surface-bound Al(CH3CH(CH2)CH3)2Cl on NiAl(100) with aluminum termination by detailed balance with unit sticking on rev-vdW-DF2 (remark: this method missed its lab check on binding energies) → common logarithm of the desorption rate coefficient k_des in s⁻¹ at 200 °C -5.5, common logarithm of the desorption rate coefficient k_des in s⁻¹ at 300 °C -1.3, common logarithm of the desorption rate coefficient k_des in s⁻¹ at 400 °C 1.6
tetragonal (P42/nmc) ZrO2 with Ba on 3.12% of the cation sites and W on 3.12% of the cation sites, stress-free, one quasi-random Zr30BaWO64 cell by DFT (PBEsol) (remark: the same calculation in r2SCAN+rVV10 missed its lab check; functionals disagree widely) → mean static k value at fixed strain 57.5, smallest principal component of the clamped static dielectric tensor 22.7, intermediate principal clamped static permittivity ε^S 61.7, highest principal static k value at fixed strain 88.2
ligand redistribution WF6(g) + In(CH3)3(g) → W(CH3)F5(g) + In(CH3)2F(g) by transition-state theory with Eckart tunneling on ωB97M-V//ωB97X-D3(BJ) (ωB97X-V for some structures) (remark: not checked against measurements) → log10 of the per-collision reaction probability at 100 °C in the high-pressure limit -13.5, log10 of the per-collision reaction probability at 200 °C in the high-pressure limit -11.9, log10 of the per-collision reaction probability at 300 °C in the high-pressure limit -10.9, log10 of the per-collision reaction probability at 400 °C in the high-pressure limit -10.1
rutile tin dioxide [P4_2/mnm, tetragonal], substitutional magnesium on the tin site, net spin 1 μB at charge -1 and 0 μB at charge -2 by DD-r²SCAN (remark: such values missed their lab check) → E_em^vert (e⁻ capture, initial q = -1) 0.73 eV, Franck-Condon photoionization energy for electron release from charge -2 3.21 eV, vertical emission energy for radiative hole capture at charge state -2 0.78 eV, vertical photoionization energy for hole emission from charge state -1 3.26 eV
copper substituted for aluminum at the coincidence interface of RuAl(110) and oxygen-terminated alpha-quartz SiO2(0001), substituting on the most compressed Al site, one solute atom per 1.26 nm², matched at 10:6 surface cells, rotated by 0°, SiO2 strained by 1.1% and -1% by DFT (r2SCAN) (remark: not checked against measurements; an idealized interface, with no sites tried inside the SiO2; the partner has distorted; may not be fully relaxed; the host has moments that may be an artifact; the interface was relaxed in a higher electronic state) → ΔE_seg from a substitutional site in bulk RuAl (negative = attractive) 0.14 eV
silica [P4_12_12, tetragonal], α-cristobalite structure, in tension along [001], other stresses relaxed by DFT (r2SCAN) (remark: past the peak, where the crystal may have given way; past the first instability in r2SCAN) → ε_trans along [100] at ε_axial = +52.5% -8.3 %
free-standing ZrO2 slab (parent phase: monoclinic P21/c, orientation: (001), cation layers: 6), 2×1 cell, bare, doped with 1 N for O and 1 F for O per 54 Å² cell, dopants in the second cation layer by r²SCAN+rVV10 (remark: not checked against measurements) → mean cation coordination number of N 4, average length of the bonds formed by nitrogen 2.150 Å, average net Bader charge per N atom -1.66 e, mean cation coordination number of F 3, average length of the bonds formed by fluorine 2.300 Å, average net Bader charge per F atom -0.81 e
Si3N4(0001) (β phase) covered by NH2 at 6.0 per nm² and NH at 6.0 per nm², etch step (*N)2(*NH)Si(NH2) + HF(g) + HF(g) → (*N)(*NH)SiF(NH2) + *NH + HF(g) (HF breaking the Si-N back bond (to *N), with a second HF as the proton's relay), 1.50 nm² cell by ωB97M-V//r²SCAN+rVV10 with a CCSD(T) cluster correction (remark: r2SCAN+rVV10 missed its lab check on barriers; a better way to the gas may need less; a higher saddle may lie on the way; the saddle covers only a later part of the step) → effective barrier including desorption, defined as the largest rise from any state to a later state 1.98 eV
(-111) face of bare monoclinic HfO2, ordered monolayer of the phosphonic acid C6H2F5O3P (R-PO(OH)2 → RPO3H* + H*, R = pentafluorophenyl, H* on a surface anion), 3.44 molecules per nm², 3 per cell by BEEF-vdW on rev-vdW-DF2 geometries (remark: this kind of calculation missed its lab check; such changes were mostly too negative) → vacuum level shift ΔE_vac on coating, excluding band bending 0.10 eV
tantalum [Im-3m, cubic], randomly distributed Ni_Ta substitutional defects, 3.0 per 100 lattice sites, atoms at rest, averaged over directions by LDA + Kubo-Greenwood on PBEsol geometries → ρ_0 11.5 micro-ohm cm, residual resistivity per unit defect concentration 3.8 μΩ cm per % of sites
A-type lanthanum oxide, complex formed by substitutional aluminum on the lanthanum site and an oxygen self-interstitial, charge -2 by DFT (r2SCAN) (remark: such values missed their lab check) → O 1s binding energy shift relative to defect-free bulk in the initial-state approximation (single atom 0.8 Å from the defect centre) -0.12 eV, O 1s binding energy shift relative to defect-free bulk in the initial-state approximation (single atom 2.2 Å from the defect centre) -1.05 eV, O 1s binding energy shift relative to defect-free bulk in the initial-state approximation (single atom 2.6 Å from the defect centre) 0.02 eV, initial-state O 1s core-level binding-energy shift relative to the perfect crystal, averaged over 2 atoms 2.8 Å from the defect center -0.21 eV, initial-state O 1s core-level binding-energy shift relative to the perfect crystal, averaged over 2 atoms 3.5 Å from the defect center -0.02 eV, initial-state O 1s core-level binding-energy shift relative to the perfect crystal, averaged over 2 atoms 3.7 Å from the defect center -0.52 eV
tetragonal SrTiO3 [I4/mcm], vacancy of Ti next to interstitial H, charge -3, C1 but nearly Cs symmetry by RPBE at r²SCAN's lattice (remark: the perfect host has unstable modes in r2SCAN) → H–O bond length at the defect 0.977 Å, H...O separation between the hydrogen of the defect and the closest acceptor it points towards 2.118 Å
diamond-cubic Ge [Fd-3m], As on Ge's site next to B on Ge's site, at the measured lattice, charge 0, C3v symmetry, local vibrational mode: the 2nd highest of 2 by hybrid DFT (HSE06) → vibrational wavenumber in the harmonic approximation using a cell with 64 sites and a single k point 470 cm-1
bare Pt(111), Si atom (in C2H6Si; bonded to 2 C, and to 2 Pt of the surface) of the adsorbed product of the step SiMe3* → SiMe2* + Me* (earlier: SiMe3(NMe2) dissociates at its bond to NMe2), coverage 0.94 per nm² by RPBE ΔSCF on r²SCAN+rVV10 geometries (remark: its lab check passed, but had no case like this; the program warned about the relaxation's electronic state; the product may have lower forms) → Si 2p3/2 core-level binding energy relative to E_F (calibrated against one experimental peak) 99.50 eV
reactant complex (RC) of the protolysis Ta(CH3)3Cl2(g) + HCOOH(g) → Ta(HCOO)(CH3)3Cl(g) + HCl(g), singlet by ωB97X-D3(BJ) → d(H–Cl) for the bond formed by the reaction 2.14 Å, H–Cl Mayer BO (bond made in the reaction) 0.12
the reaction HCOOH* → HCO* + OH* on Ir(211) precovered with 1.6 (MeCp) per nm², 1.82 nm² cell by r²SCAN+rVV10//rev-vdW-DF2 (remark: the same calculation in rev-vdW-DF2 missed its lab check on clean surfaces' barriers; the clean surface's cell may differ in width) → TS energy shift, covered minus clean surface, gas-referenced -0.01 eV
the reaction CH3OH* → CH3O* + H* on Ru(0001) precovered with 1.9 chd per nm², 1.59 nm² cell, chd: 1,3-cyclohexadiene by optB88-vdW//rev-vdW-DF2 (remark: not checked against measurements) → reaction energy relative to isolated adsorbed species, without coadsorbate interactions -0.49 eV
Zn2SnO4 (P4122) with Ti at 3.1×10²¹ cm⁻³ on 12.5% of Zn sites, periodic array of neutral dopants, site beside 6 O, at the undoped r2SCAN lattice, no spin-orbit coupling by HSE06 on r²SCAN geometries (remark: not checked against measurements; the valence band edge is ill-defined) → doping-induced valence-band-edge shift ΔE_v for the lowest split component (majority spin) -0.143 eV, spectral weight of the lowest majority-spin VBM-derived level 48 %, shift due to doping of the second-lowest majority-spin level arising from the splitting of the valence band maximum (VBM) 0.055 eV, spectral weight of the 2nd-lowest sublevel of the split VB edge for majority spin 24 %
decomposition of adsorbed Al(CH3)3 to adsorbed Al(CH3)2 and adsorbed CH3 on Mo(110) with 8.0 preadsorbed Cl atoms per nm², 1.12 nm² cell by optB88-vdW//rev-vdW-DF2 (remark: the same calculation in rev-vdW-DF2 missed its lab check on clean surfaces' barriers; the saddle has no imaginary mode on a rigid slab; the layer rearranges into a higher form than its reference, and a lower one may exist) → barrier height from the adsorbed reactant to the transition state 1.03 eV, transition-state energy referenced to the vapor-phase reactant 0.38 eV
acetic acid-induced Zr–O scission in Zr(OH)3-OZr(OH)3 (a cluster mimicking ZrO2) in aqueous medium, 3 further explicit waters, etchant at 1 mol/L, a path on which the metal first binds the new group by ωB97M-V/SMD//B3LYP-D4 (remark: this method missed its lab check; includes the metal's uptake of water; the metal may hold too few waters; forms with a further bridge, which can be much lower, were left out) → electronic energy of the reactant complex relative to the isolated reactants -147.8 kJ/mol, electronic energy change from the isolated reactants to the first TS (zirconium–oxygen bond formation and hydrogen transfer) -134.4 kJ/mol, electronic energy of INT1 (scissile bond intact, new group other than water bound to the metal) relative to the isolated reactants -182.3 kJ/mol, TS2 electronic energy (H transfer, vs. free reactants) -146.4 kJ/mol, electronic energy ΔE of intermediate 2 measured from the isolated reactants, with the bond retained and a new non-aqua ligand on the metal -150.8 kJ/mol, third-step (Zr–O bond scission) transition-state electronic energy relative to the reactants at infinite separation -139.4 kJ/mol
antiparallel bilayer of CdI2-type CaBr2 in AbC CbA stacking, sites lettered from the bottom, anions in capitals by optB86b-vdW (remark: not checked against measurements; sensitive to the choice of valence shells) → E_tot − E_tot(AbC AcB stacking) 68.02 meV per unit cell, interlayer spacing d (between the facing atomic planes) 3.829 Å
antipolar o-Hf0.75Zr0.25O2 (Pbca) with 3.12% Sr cation substitution compensated by 1.56% vacancies on the O sublattice, stress-free, one quasi-random Hf23Zr8SrO63 cell by HSE06 on r²SCAN+rVV10 geometries (remark: not checked against measurements) → total energy difference with respect to the polar Pca2_1 polymorph -13.5 meV per formula unit
a bilayer of GaSe-type GaInTe2 (Te-Ga-In-Te from the bottom) on GaSe-type GaInTe2 (Te-In-Ga-Te from the bottom) sliding from AbbA BaaB to AbbA CbbC stacking, sites lettered from the bottom, anions in capitals by optB86b-vdW (remark: not checked against measurements) → in-plane lattice parameter a constrained to the monolayer value 4.192 Å
amorphous 1:3:2 indium-gallium-zinc oxide, O atom (bonded to 1 Ga and 2 Zn; 3.74 Å from the defect) at an O vacancy (charge +2; the missing O was bonded to 2 Ga and 1 Zn; nearest metals Ga at 1.9 Å, Zn at 2.6 Å, Ga at 2.6 Å, Ga at 3.3 Å and Zn at 3.4 Å) by LAK on r²SCAN geometries (remark: such values missed their lab check; a learned potential made the glass) → ¹⁷O NMR quadrupolar coupling parameter C_Q 4.67 MHz